crystal  system  functional  remark  reaction energy of the ligand's uptake [eV]
fluorinated monoclinic ZrO2(-111), with 18.0 F per nm²  reaction Zr* + N2H4(g) → Zr(N2H4)* at a top Zr atom (originally bonded to 6 F; already out on the surface, 6.4 Å from its lattice site), in a rebuilt form of the surface, 1.33 nm² cell  rev-vdW-DF2//r²SCAN+rVV10  not checked against measurements; a state may be metastable; includes a rearrangement of the surface; the surface has many rebuilt forms, and lower ones may exist; the surface is metastable, as it has a lower form  -1.12